an optimally tuned hybrid with spin-orbit coupling run on pyrochlore Nb2Hg2O7 finished: computed band gap = 1.96 eV; vs experiment: band gap = 1.8 eV
HSE06 run on CuHg2InS4 (space group I-4) finished: formation energy per atom = -0.44 eV/atom
Boltzmann equation in r2SCAN+rVV10, with Be's mass set to 112.4 run on GaBe2CuTe4 (space group I-42m, no. 121), temperature: 300, mass of: Be, mass: 112.4 finished: off-diagonal share of the phonon thermal conductivity at 300 K from r2SCAN Boltzmann transport with one atomic species assigned a different mass = 0.68 %, four-phonon contribution to the total scattering rate of heat-carrying phonons at 300 K with one element's mass modified (BTE, r2SCAN) = 10.2 %, phonon mean free path at 50% cumulative lattice thermal conductivity at 300 K (BTE, r2SCAN, one element's mass changed) = 125.2 nm, κ_ph,a (300 K, r2SCAN BTE, modified mass for one atomic species) = 14.17 W/m-K, b-axis lattice thermal conductivity at 300 K (BTE, r2SCAN) with the atomic mass of one element changed = 14.17 W/m-K, c-axis lattice thermal conductivity at 300 K from the Boltzmann transport equation in r2SCAN with the atomic mass of one element altered = 12.77 W/m-K
r2SCAN run on SnEuLi (space group Pnma, no. 62) finished: V/N = 26.3 Å³/atom
Boltzmann equation in the hybrid HSE06 run on AgIn3P2Te2 (space group P-4m2), temperature: 300 finished: mean phonon thermal conductivity at 300 K from Boltzmann transport with the HSE06 hybrid functional = 2.96 W/m-K, smallest eigenvalue of κ_lat (HSE06, phonon BTE, T = 300 K) = 1.61 W/m-K, ratio of largest to smallest principal lattice thermal conductivity at 300 K from the phonon Boltzmann equation at the HSE06 level = 2.26, phonon ⟨Γ/ω⟩ at 300 K (HSE06, BTE) = 1.84 %, κ_C/(κ_P + κ_C) at 300 K (phonon BTE, HSE06) = 2.14 %
r2SCAN run on Pd2GdCaAs2 (space group Pmn21, no. 31), (021) surface plane finished: specific surface energy = 1.09 J/m2
HSE06 run on CoAgF6 (space group P-1, no. 2) finished: computed smallest direct gap = 1.92 eV
HSE06 run on Ga2Zn3O6 (space group R3m, no. 160) finished: computed smallest direct gap = 2.81 eV
r2SCAN+rVV10 run on SnLi (space group Fd-3m, no. 227) finished: density ρ = 4.58 g/cc, energy above the lowest-energy combination of other phases = 189 meV atom⁻¹, cohesive energy per atom = 2.70 eV/atom, density of states at the Fermi level = 0.30 per eV per atom
Boltzmann equation in the hybrid HSE06 run on Mn4Cu3SrO12 (space group Im-3, no. 204) finished: mean relative phonon linewidth at 300 K (HSE06) = 0.9 %
RPBE run on ZnNi6Ti (space group P4/mmm, no. 123), compare: mixture finished: volume V from the Hammer–Hansen–Nørskov functional (RPBE) = 11.94 Å³/atom, ΔE_f (RPBE) = -0.295 eV/atom, RPBE max. site moment = 0.24 μB
r2SCAN run on Fe2Ir (space group Cmcm), no spin finished: density ρ = 14.67 g/cc, cohesive energy per atom = 5.06 eV/atom, density of states at the Fermi level = 1.168 per eV per atom
r2SCAN+rVV10 run on Rb2Te2 (space group P-62m), (11-21) surface finished: specific surface energy = 0.29 J/m2
HSE06 run on InGeSe3 (space group R-3, no. 148) finished: computed smallest direct gap = 1.81 eV
linear response in r2SCAN run on Sc8CdS4 (space group I4/m, no. 87) finished: λ_ep = 0.39
HSEsol run on CuK2As (space group Cmcm, no. 63) finished: total (electronic + ionic) dielectric constant = 10.2